Calculated properties

optB86b-vdW predicts that CuBiTe3 (No. 36) (remark: doubtful: it includes the strain energy of another functional's geometry) has a formation energy of -0.05 eV per atom.
MACE-MPA-0+D3(BJ) (machine-learned potential) predicts that KSe3 (C2) has a formation energy of -0.52 eV per atom.
SevenNet-0 (machine-learned potential) predicts that TiTaNiSi5 (No. 123) has a formation energy of -0.28 eV per atom.
PET-OMat-S (machine-learned potential) gives Sc6Bi2SbS3 (No. 12) a formation energy of -1.25 eV per atom.
r²SCAN predicts that Cs2KAg3O6 (No. 12) has a formation energy of -0.73 eV per atom.
r²SCAN gives Rh3NiCu2 (P4mm) a formation energy of 0.06 eV per atom.
HSE06 gives manganese diselenide (MnSe2) (No. 164) (remark: doubtful: it includes the strain energy of another functional's geometry) a formation energy of -0.49 eV per atom. In experiments on MnSe2 (Pa-3), the formation enthalpy is -180.5 kJ/mol, or -0.62359 eV/atom (298 K).
PBEsol gives BaLaC (P4/nmm) a formation energy of 0.17 eV per atom.
r²SCAN predicts that Cu2ZrTe3 (No. 11) (remark: doubtful: it includes the strain energy of another functional's geometry) has a formation energy of -0.60 eV per atom.
N12 gives Ni6In2Sn4BiSb (P1) (remark: doubtful: it includes the strain energy of another functional's geometry) a formation energy of -0.30 eV per atom.
SOGGA predicts that VTaMnGe (No. 216) has a formation energy of 0.01 eV per atom.
PBEsol gives LaLuSi2 (No. 38) a formation energy of -0.75 eV per atom.
SevenNet-l3i5 (machine-learned potential) gives InB4N5 (No. 82) a formation energy of -0.56 eV per atom.
SCAN+rVV10 gives Nd2Cu2Cd (Immm) (remark: doubtful: it includes the strain energy of another functional's geometry) a formation energy of -0.25 eV per atom.
MACE-MPA-0 (machine-learned potential) predicts that URh5Al2 (No. 139) has a formation energy of -0.84 eV per atom.
OFR2 predicts that Au4In3Sn3Sb2 (No. 160) (remark: doubtful: it includes the strain energy of another functional's geometry) has a formation energy of -0.11 eV per atom.